crystal	space group	theory	result
Li2AgBiBr6	#5	r2SCAN+rVV10	density of states effective mass for electrons 2.0 m₀; conduction band effective density of states N_c at 300 K 7.2e+19 cm^-3; energy separation to the next conduction band 0.30 eV; effective mass of holes 2.5 m₀; m_dh* 4.6 m₀; valence-band effective DOS at 300 K 2.5e+20 cm^-3
strontium indium sulfide (SrIn2S4)	#66	r2SCAN+rVV10	density of states effective mass for electrons 0.32 m₀; conduction band effective density of states N_c at 300 K 4.6e+18 cm^-3; energy separation to the next conduction band 0.86 eV; effective mass of holes 1.1 m₀; m_dh* 2.2 m₀; valence-band effective DOS at 300 K 8.4e+19 cm^-3
Na3Ca2USe6	#12	r2SCAN+rVV10	density of states effective mass for electrons 7.2 m₀; conduction band effective density of states N_c at 300 K 4.9e+20 cm^-3; spacing of the two lowest conduction bands in the spin channel of the CBM 0.00 eV; m_dh* 23 m₀; valence-band effective DOS at 300 K 2.7e+21 cm^-3; energy separation to the next valence band of the same spin 0.21 eV
BaAg2PbCl6	#146	r2SCAN+rVV10	density of states effective mass for electrons 0.97 m₀; conduction band effective density of states N_c at 300 K 2.4e+19 cm^-3; energy separation to the next conduction band 0.94 eV; effective mass of holes 1.4 m₀; m_dh* 6.9 m₀; valence-band effective DOS at 300 K 4.5e+20 cm^-3
Zr(SeO4)2	#62	DFT (r2SCAN)	density of states effective mass for electrons 0.90 m₀; conduction band effective density of states N_c at 300 K 2.1e+19 cm^-3; energy separation to the next conduction band 0.15 eV; effective mass of holes 3.4 m₀; m_dh* 3.7 m₀; valence-band effective DOS at 300 K 1.8e+20 cm^-3
KLiZnS2	#119	DFT (r2SCAN)	density of states effective mass for electrons 0.29 m₀; conduction band effective density of states N_c at 300 K 3.9e+18 cm^-3; energy separation to the next conduction band 1.13 eV; effective mass of holes 1.5 m₀; m_dh* 4.7 m₀; valence-band effective DOS at 300 K 2.6e+20 cm^-3
RbNaPu2Br8	P2/m	r2SCAN+rVV10	density of states effective mass for electrons 19 m₀; conduction band effective density of states N_c at 300 K 2e+21 cm^-3; spacing of the two lowest conduction bands in the spin channel of the CBM 0.17 eV; m_dh* 29 m₀; valence-band effective DOS at 300 K 3.9e+21 cm^-3; energy separation to the next valence band of the same spin 0.09 eV
SrCaMnS3	Cmcm	DFT (r2SCAN)	density of states effective mass for electrons 0.70 m₀; conduction band effective density of states N_c at 300 K 1.5e+19 cm^-3; spacing of the two lowest conduction bands in the spin channel of the CBM 0.34 eV; effective mass of holes 3.6 m₀; m_dh* 5.8 m₀; valence-band effective DOS at 300 K 3.5e+20 cm^-3